At the DFT-r2SCAN level, a Zn atom (with a share of the trapped electrons; neighbours O at 2.00, 2.00 and 2.40 Å; nearest metal In at 2.61 Å; 3.88 Å from the defect) at interstitial H (charge -1; as a hydroxyl; nearest metals Zn at 2.3 Å, Ga at 2.3 Å, In at 2.6 Å, In at 2.8 Å and In at 2.8 Å) in amorphous InGaZnO4 with a low mass density of 4.75 g cm⁻³ (remark: such values missed their lab check; a learned potential made the glass; it may ionize in a larger cell; metals trap two of the electrons, and in HSE06 such forms are almost never as stable as charge +1; includes a lasting rearrangement of the glass) shows a quadrupole coupling C_Q of ⁶⁷Zn of 29.2 MHz and a field-gradient asymmetry η of 0.46.